First-principles data

Compound & Symmetry & Case & Theory & Remark & Result \\
\hline
OH/H-terminated Si(100)-(2×1) (one of each per dimer, all OH on the same side of the dimer row) & - & band of the antisymmetric deformation of CH3 bonded to Si (6 modes per cell) at the reacting site after the step O-H* + SiMe3(NMe2) → O-SiMe3* + HNMe2, A$_{cell}$ = 1.2 nm² & r2SCAN+rVV10 & the product may have lower forms & harmonic wavenumber (intensity-weighted mean) 1445 cm-1; harmonic wavenumber with D in place of H 1043 cm-1 \\
Mo(110) (clean surface) & - & reaction Hhfac → C5HF6O2* + H* (by C-H scission; Hhfac = hexafluoroacetylacetone (enol)), cell footprint 1.12 nm², gas pressure set to 10 Pa & transition-state theory on rev-vdW-DF2//r2SCAN+rVV10 & this method missed its lab check on sticking probabilities & Arrhenius activation energy of the reaction from the adsorbed state (250 °C) 0.50 eV; log10 of the rate constant of the reaction from the adsorbed state in s⁻¹ (250 °C) 8.7; log10 of the reverse rate constant in s⁻¹ (250 °C) 4.5; log10 of the reaction probability per collision (250 °C) 0.0 \\
hydrogenated amorphous silicon nitride (a-SiN:H, 20 at.% H, Si$_{44}$N$_{62}$H$_{26}$ supercell) & - & one NH3 molecule, at the minimum-energy site of one simulation cell, centre 2 Å from the closest atom of the guest-free glass, closest contact N···H = 1.86 Å & r2SCAN on r2SCAN+rVV10 geometries & not checked against measurements; the glass is a bond-switching model; for the intact gas, which may also react with the glass & solution energy (from the free gas, negative if bound) -0.52 eV \\
baddeleyite-type HfO$_2$ & - & substitutional arsenic impurity at the oxygen site, 3-coordinate O site, mean O–Hf bond length 2.08 Å, spin-only moments 1 μB (charge 0) and 0 μB (charge -1) & r2SCAN & one charge is never the lowest (negative U); the host also self-traps holes; from an extrapolated curve; such barriers missed their lab check, and real ones can be far lower & classical capture barrier from the configuration-coordinate curves (hole capture at charge -1) 1.17 eV \\
bare Si(001)-2×1 capped with three atomic layers of Ge & - & reaction Si2H6(g) → SiH3* + SiH3* (dissociative adsorption; the two halves go to the two atoms of one dimer) at whichever two nearby dimer atoms give the lowest path (bare Ge and bare Ge), lateral cell area of 2.36 nm² & HSE06-D3(BJ)//r2SCAN+rVV10 & r2SCAN+rVV10 missed its lab check on barriers & activation barrier (from the adsorbed state) 1.06 eV; transition-state energy (relative to the separated reactants) 0.32 eV; reverse barrier 2.44 eV; overall barrier (largest rise from any state to a later one) 1.06 eV \\
dried a-SiO$_2$ slab with a free OH coverage of 1.4 nm⁻² and strained Si exposed at the surface & - & C atom (in C3H8N; bonded to 2 H, N and C; one of 2 alike) of reacted Hf(NEtMe)4 (split into C6H16HfN2 (on O and Si) and 2 × C3H8N (on Si)), θ = 0.69 nm⁻² & PBEsol ΔSCF on r2SCAN+rVV10 geometries & its lab check passed, but had no case like this; one small patch, and a learned potential made the glass; the surface is metastable, as it has a lower form; other products may be lower & core-level C 1s binding energy (from the vacuum level of the adsorbate-free surface, calibrated to one measured line) 291.10 eV \\
Ir & Fm$\bar{3}$m, No. 225 & free-standing (110) nanofilm (thickness 1.09 nm), 8 atomic planes, ordered array of 9.5 F adatoms per nm² on the upper surface & PBEsol + non-self-consistent spin-orbit coupling on rescaled r2SCAN geometries & functionals differ widely on its moments & density of states at the Fermi level (per atom of the conductor) 1.19 states/(eV atom) \\
gas-phase ion-pair formation e⁻ + GeF4(NCMe) → GeF3(NCMe)⁺ + F⁻ + e⁻ & - & NCMe: acetonitrile & r2SCAN-D4//ωB97X-D3(BJ) & not checked against measurements & thermochemical threshold energy at 0 K 8.68 eV \\
interstitial H in amorphous In-Ga-Zn-O with an In:Ga:Zn atomic ratio of 2:1:2 & - & hydroxyl form, q = -1, O bound to Zn/In at 2.08/2.29 Å, next-closest O to H 2.35 Å away & r2SCAN & a learned potential made the glass; this method's wavenumbers just missed their lab check & harmonic O-H stretch wavenumber 3732 cm-1; O-H bond length 0.967 Å; Bader charge of H 0.55 e \\
W(110) (clean surface) & - & reaction Hf(OtBu)4 → C16H35HfO4* + H* (by C-H scission; Hf(OtBu)4 = tetrakis(tert-butoxo)hafnium) at a full inhibitor layer of acetylacetone (enol) (bound by Hacac → C5H7O2* + ½ H2; 2.7 per nm²), less one molecule per cell,, cell footprint 1.48 nm², gas pressure set to 10 Pa & transition-state theory on rev-vdW-DF2//r2SCAN+rVV10 & not checked against measurements; assumes that the H is carried off; its electronic state is in doubt; with estimated vibrations & log10 of the net rate per site in s⁻¹, ignoring competing reactions (150 °C) -2.5; log10 of the net rate per site in s⁻¹, ignoring competing reactions (250 °C) -3.5; log10 of the net rate per site in s⁻¹, ignoring competing reactions (350 °C) -4.1 \\
InAs & - & copper at an interstitial site, charge state +1 & HSE06 & rough, as an atom is too loosely held to be harmonic & on-site force constant of Cu (softest direction) 0.4 eV/Å²; on-site force constant of Cu (intermediate direction) 3.3 eV/Å²; on-site force constant of Cu (stiffest direction) 3.3 eV/Å² \\
perovskite phase of NaTaO$_3$ & - & Pnma structure fully optimized at 0 GPa, pseudocubic axes chosen so that a ≤ b ≤ c & r2SCAN+rVV10 & not checked against measurements & mean bond angle at the anions that join octahedra 155.4 degrees; largest deviation of a cell angle from 90° 0.8 degrees \\